Simulation summary

| Compound | Space group | Functional | B_0 [GPa] |
|---|---|---|---|
| orthorhombic CuBe4O5 | Ama2 | r2SCAN+U | 216 |
| orthorhombic LiCaSi2 | Pnma | r2SCAN+rVV10 | 51 |
| CsBiSe2 | C2/c | r2SCAN+rVV10 | 14 |
| orthorhombic Na2PdTe2 | Cmc2_1 | r2SCAN+rVV10 | 30 |
| triclinic Na2Ti8RuVO22 | P1 | r2SCAN+U | 108 |
| monoclinic Ba3Nb3HO8 | C2/m | r2SCAN | 153 |
| orthorhombic MnFe | Imma | r2SCAN | 109 |
| IrB | I41md | r2SCAN | 338 |
| triclinic Ag3(HSeO4)(SeO4) | P1 | r2SCAN | 36 |
| triclinic Ni5O5·H2O | P-1 | r2SCAN+U+rVV10 | 118 |
| tetragonal Ba4TiTa3O12 | P4/mmm | r2SCAN | 174 |
| cubic Cr3As | Pm-3n | r2SCAN | 48 |
| tetragonal Rh2FeAl | P4/mmm | r2SCAN | 215 |
| PaVN3 | Pnma | r2SCAN | 244 |
| LiFeSe2 | Cm | r2SCAN+rVV10 | 38 |
| tetragonal MoSi | P4/nmm | r2SCAN | 234 |
| tetragonal Y2CoN2 | I4/mmm | PBEsol | 156 |
| BaSe2S | Cmm2 | r2SCAN+rVV10 | 39 |
| rhombohedral Ti7Ru4Os5Sb4 | R3m | r2SCAN | 214 |
| cubic LaMo2Al20 | Fd-3m | r2SCAN | 103 |
| orthorhombic SrRu2O6 | Pnma | r2SCAN | 147 |
| orthorhombic U2Co2Al | Immm | r2SCAN | 116 |
| Ti2Mn3Ga | P63/mmc | r2SCAN | 82 |
| NaSrCd2GeBi | P3m1 | r2SCAN+rVV10 | 42 |